First-principles data

We ran optB88-vdW on Ag2InSnSb2 (space group R3m) and found that its formation energy is 0.08 eV per atom.

When Ti2NiAl8 (space group P4/mmm) is calculated with DFT (r2SCAN), the formation energy is -0.44 eV per atom.

When orthorhombic Zr2CN (space group Pmma) is calculated with rMS-RPBEl (remark: doubtful: it includes the strain energy of another functional's geometry), the formation energy is -1.18 eV per atom.

When rhombohedral MgIn2SiO6 (space group R3) is calculated with DFT (PBEsol), the formation energy is -2.18 eV per atom.

When monoclinic SiMoO5 (space group C2/c) is calculated with r²SCAN+D3(BJ), the formation energy is -2.37 eV per atom.

We ran DFT (PBEsol) on hexagonal LiTaO2 (space group P63/mmc) and found that its formation energy is -2.48 eV per atom.

We ran DFT (PBEsol) on tetragonal ZrVBi (space group I4/mmm) and found that its formation energy is -0.13 eV per atom.

We ran DFT (r2SCAN) on orthorhombic TaWMo2P4 (space group Pmm2) and found that its formation energy is -0.70 eV per atom.

We ran DFT (r2SCAN) on Ca3Cu2O5 (space group Immm) and found that its formation energy is -2.23 eV per atom.

When Ag3AsO4 (P-43n) is measured, the formation enthalpy is -634.29 kJ/mol (298.15 K). When Ag3AsO4 (space group P-43n) is calculated with hybrid DFT (HSE06), the formation energy is -0.68 eV per atom.

When Zr2ZnAl (space group I4/mmm) is calculated with rev-vdW-DF2 (remark: doubtful: it includes the strain energy of another functional's geometry), the formation energy is -0.37 eV per atom.

When orthorhombic Ru2AuAl3 (space group Cmmm) is calculated with vdW-DF3-opt1, the formation energy is -0.64 eV per atom.

Experiment gives VSi2 (P6222) a formation enthalpy of -125.52 kJ/mol (298 K). We ran hybrid DFT (HSE06) on C40 vanadium disilicide and found that its formation energy is -0.54 eV per atom.

When trigonal Tl2Ga2STe3 (space group P3m1) is calculated with rVV10, the formation energy is -0.20 eV per atom.

We ran DFT (PBEsol) on tetragonal MgLaCu2Al (space group I-4m2) and found that its formation energy is -0.22 eV per atom.

When monoclinic Mg2CdZnSe3S (space group Cm) is calculated with PET-OMAD-S (machine-learned potential), the formation energy is -0.95 eV per atom.

When Sr2Mn2OS2F2 (space group I4/mmm) is calculated with DFT (PBEsol), the formation energy is -2.23 eV per atom.

We ran optB88-vdW on rhombohedral Sn2Ge2SeTe3 (space group R3m) (remark: doubtful: it includes the strain energy of another functional's geometry) and found that its formation energy is -0.23 eV per atom.

We ran PET-OMAD-S (machine-learned potential) on tetragonal BaRhAl6 (space group P4/mmm) and found that its formation energy is -0.37 eV per atom.

When BS (space group R3m) is calculated with mBEEF (remark: doubtful: it includes the strain energy of another functional's geometry), the formation energy is -0.46 eV per atom.

When orthorhombic iridium monoboride (space group Pnma) is calculated with DFT (PBEsol), the formation energy is -0.21 eV per atom.

When cubic Ta2TiIr (space group Fm-3m) is calculated with DFT (PBEsol), the formation energy is -0.37 eV per atom.

We ran DFT (PBEsol) on monoclinic BaWAs3 (space group C2/m) and found that its formation energy is -0.24 eV per atom.

We ran DFT (r2SCAN) on Ba2F5 (space group Ibam) and found that its formation energy is -3.54 eV per atom.

We ran hybrid DFT (HSE06) on rhombohedral MgGeSe3 (space group R-3) and found that its formation energy is -0.56 eV per atom.

We ran r²SCAN+rVV10 on tetragonal CoNi2Al3 (space group P4/mmm) (remark: doubtful: it includes the strain energy of another functional's geometry) and found that its formation energy is -0.64 eV per atom.

When K2CuGaF6 (space group C2/m) is calculated with DFT (PBEsol), the formation energy is -2.37 eV per atom.

When tetragonal HfTiPd6Zn4 (space group I4/mmm) is calculated with r²SCAN+D3(BJ), the formation energy is -0.61 eV per atom.

Experimentally, Sc2S3 (Fddd) has a formation enthalpy of -1171.5 kJ/mol, or -2.4284 eV/atom (298 K). We ran GAM on monoclinic discandium trisulfide (space group C2/m) and found that its formation energy is -1.47 eV per atom.

We ran PBEsol+SOC on tetragonal ZrPdIn2 (space group P4/mmm) and found that its formation energy is -0.48 eV per atom.

We ran PET-MAD-S 1.6 (machine-learned potential) on rhombohedral Sc2InAl2N5 (space group R-3m) and found that its formation energy is -1.39 eV per atom.

We ran RPA@r²SCAN on cubic NaAgTe (space group F-43m) and found that its formation energy is -0.60 eV per atom.